DFT results

According to r²SCAN, Na2ZnSi2O6 in Fdd2, no. 43 (remark: signs depend on the cell's orientation) has a r42 of 0.27 pm/V and a r51 of 0.06 pm/V.

According to r2SCAN and r2SCAN+rVV10, Al2TeS2 in I41md, no. 109 (remark: signs depend on the cell's orientation) has a r51 of -0.47 pm/V, a r33 of -0.39 pm/V and a r13 of -0.19 pm/V.

According to r²SCAN, beryllium sulfide (BeS) in P63mc, no. 186 (remark: signs depend on the cell's orientation) has a r33 of 0.29 pm/V, a r13 of -0.15 pm/V and a r51 of -0.14 pm/V.

At the r²SCAN level, SiC in P63mc, no. 186 (remark: signs depend on the cell's orientation) shows a r51 of 0.29 pm/V, a r13 of 0.29 pm/V and a r33 of -0.23 pm/V.

At the r²SCAN level, Al2CO in Pna21, no. 33 (remark: signs depend on the cell's orientation) shows a r13 of -0.46 pm/V and a r51 of -0.42 pm/V.

At the r²SCAN level, lead aluminum oxide (PbAl2O4) in Ama2, no. 40 (remark: signs depend on the cell's orientation) shows a r33 of -0.03 pm/V.

At the r²SCAN level, CuAlSeS in Cc, no. 9 (remark: signs depend on the cell's orientation) shows a r31 of 0.25 pm/V, a r21 of 0.18 pm/V, a r11 of 0.02 pm/V and a r33 of 0.02 pm/V.

At the r²SCAN level, Ag2Al2TeS3 in C2, no. 5 (remark: signs depend on the cell's orientation) shows a r61 of -0.32 pm/V.

At the r²SCAN level, CuAl2AsSe2 in I-4m2 (remark: signs depend on the cell's orientation) shows a r51 of -0.27 pm/V and a r13 of 0.05 pm/V.